First-principles data

r²SCAN run on W2MoGa (P4/nmm) finished: crystal density = 14.26 g/cm^3, crystal binding energy relative to isolated atoms = 6.12 eV/atom, total density of states (TDOS) at EF = 0.62 per eV per atom
HSEsol run on orthorhombic CdCs3Cu3Mg2Te6 (F222, No. 22) finished: total magnetic moment per atom = 0.00 μB/atom
r²SCAN run on orthorhombic BO6Rh3 (Pnma, No. 62) finished: crystal density = 7.05 g/cm^3, signed distance to the hull of all other phases (positive above) = 43 meV per atom, crystal binding energy relative to isolated atoms = 5.24 eV/atom
r²SCAN+rVV10 run on CdI2-type I2Mn finished: E_exf per unit area = 12.4 meV/Å²
r²SCAN run on orthorhombic Cs2P2Si (Ibam, No. 72) finished: crystal density = 3.53 g/cm^3, signed distance to the hull of all other phases (positive above) = -119 meV per atom, crystal binding energy relative to isolated atoms = 3.18 eV/atom
vdW-DF-cx run on monoclinic MoTe4W (Pm, No. 6) finished: crystal density = 8.77 g/cm^3, signed distance to the hull of all other phases (positive above) = 16 meV per atom
r²SCAN run on orthorhombic CSiZr3 (Cmcm, No. 63), (011) face finished: surface energy γ = 1.97 J/m^2
HSE06 run on tetragonal K2O4SnZn (I-4, No. 82) finished: formation energy per atom = -1.57 eV/atom
r²SCAN run on ThCr2Si2-type As2BaPd2 (I4/mmm, No. 139), (112) face finished: WF = 3.53 eV
r²SCAN run on hexagonal Al7C7NaY2 (P63/mmc, No. 194) finished: volume = 12.8 Å³/atom
r²SCAN+U+rVV10 run on triclinic Co16MoO37Te7 (P1, No. 1) finished: calculated VBM–CBM gap = 1.92 eV
RPBE run on cubic Mn3Os4Si (Im-3m, No. 229), (110) face, slab: large finished: DFT-RPBE adsorption energy E_ads of N = -0.97 eV, DFT-RPBE adsorption energy E_ads of O = -0.74 eV, ΔE_N* − ΔE_O* (RPBE) = -0.23 eV
r²SCAN run on MgMo3Se4 (P-1) finished: bulk elastic modulus = 59 GPa
the study of adsorption in BEEF-vdW (on RPBE's structures) run on hexagonal AlB6Ti2 (P6/mmm, No. 191), (11-21) face, slab: large finished: standard deviation of the chlorine adsorption energy over the BEEF-vdW ensemble = 0.12 eV, standard deviation σ_BEEF of the binding energy of adsorbed OH = 0.18 eV, BEEF-vdW ensemble uncertainty in the adsorption energy difference between Cl and OH = 0.10 eV
r²SCAN+rVV10 run on tetragonal Ca2MnMo7NaO32Sr5 (P-4, No. 81) finished: formation energy per atom = -2.62 eV/atom
r²SCAN run on tetragonal SeTa2 (P4/nmm, No. 129) finished: total magnetic moment per atom = 0.00 μB/atom
the study of doping limits (r²SCAN, against HSE06's band edges) run on orthorhombic N3Na2Re (Cmc21, No. 36) finished: E_pin(p-type) − E_VBM = 1.32 eV
r²SCAN run on monoclinic Cr3Ir2KS8 (C2/m, No. 12), (40-1) face (remark: may be polar) finished: surface energy γ = 0.68 J/m^2
r²SCAN run on orthorhombic BeGeN2 (Pna21, No. 33), (110) face finished: surface energy γ = 2.10 J/m^2
r²SCAN run on tetragonal Pd9TaTi6 (P4mm, No. 99) finished: elastic shear modulus = 52 GPa, E-modulus = 143 GPa
r²SCAN run on rhombohedral Al4As4CdS (R3m, No. 160) finished: formation energy per atom = -0.68 eV/atom
LDA run on Ta4N5 (I4/m), compare: mixture finished: volume in the local-density approximation = 10.81 Å³/atom, E_f (LDA) = -1.475 eV/atom
r²SCAN+rVV10 run on trigonal Ag2BaGeS4 (P3121, No. 152) finished: bulk elastic modulus = 50 GPa
LDA run on hexagonal B20Er3Ho3Ta4 (P6/mmm, No. 191), (10-15) face finished: surface energy γ = 3.37 J/m^2
r²SCAN run on trigonal Co2Cu2Pt5 (P-3m1, No. 164) finished: elastic shear modulus = 91 GPa, E-modulus = 242 GPa
r²SCAN run on CsDyRh4Ge4 (P4/mmm) finished: formation energy per atom = -0.71 eV/atom
r²SCAN run on hexagonal CoRe (P-6m2, No. 187) finished: bulk elastic modulus = 278 GPa
r²SCAN+D4 run on BiSb4Te2 (R-3m), face: (0 0 1) finished: average surface energy of the equilibrium crystal shape = 0.34 J/m^2, largest {hkl} Wulff area fraction = 36 %, ECS flatness = 1.33, elongation of the Wulff shape = 1, sphericity of the Wulff shape = 0.93, energy of formation of a 5 nm nanocrystal = 0.011 eV/atom
an optimally tuned hybrid with spin-orbit coupling run on tetragonal Ba5Ca8Si8Sr3 (P4mm, No. 99) finished: calculated VBM–CBM gap = 0.51 eV
r²SCAN run on rhombohedral In2La4N3Na (R-3m, No. 166) finished: volume = 23.8 Å³/atom
r²SCAN+rVV10 run on hexagonal ErHoOs4 (P63mc, No. 186), (21-30) face finished: WF = 3.79 eV
r²SCAN+rVV10 run on tetragonal Ca5Te3 (P4/nmm, No. 129) finished: formation energy per atom = -1.40 eV/atom